With r²SCAN+rVV10, we obtain for the ligand transfer F* + CCl4 → Cl* + CFCl3, which hands Cl to a top Al atom (originally bonded to 6 F) on (01-12) surface of α-AlF3 at its hexacoordinate site (surface unit cell of 1.92 nm²) (remark: the saddle may be that of another motion) a QTAIM charge of the reacting Al atom in the transition state of 2.65 e, a QTAIM charge of the reacting F atom in the transition state of -0.88 e, a QTAIM charge of the reacting C atom in the transition state of 0.52 e and a QTAIM charge of the reacting Cl atom in the transition state of -0.24 e. With r²SCAN+rVV10, we obtain for the reaction O-AlMe2* → O-Al(CH2)* + CH4 (hydrogen transfer between ligands; following O-H* + AlMe3 → O-AlMe2* + CH4; the grafted Al is bonded to one O and one OH of the surface) on α-cristobalite SiO2(101) with 4.9 Q3 silanols (single Si-OH) per nm² (surface cell area 1.63 nm²) a Bader net atomic charge on the reacting Al atom, transition state of 2.51 e and a Bader net atomic charge on the reacting H atom, transition state of 0.14 e. Calculations on the reaction GeH4 → GeH3* + H* (with the H going to the surface's O) on amorphous Al2O3 with 7.2 OH per nm² (1.11 nm² cell) with r²SCAN+rVV10 (remark: one patch of a glass that a learned potential made; the slab has a lower form) yield a Bader net atomic charge of the reacting Al at the saddle point of 2.56 e, a Bader net atomic charge of the reacting O at the saddle point of -1.56 e, a Bader net atomic charge of the reacting Ge at the saddle point of 0.59 e and a Bader net atomic charge of the reacting H at the saddle point of 0.35 e.